Computed values

ωB97X-D3(BJ) predicts that gaseous Rh(NH2)(OAc)2 (name: bis(acetato)(amido)rhodium) has a largest O–Rh–O bond angle of 170 deg.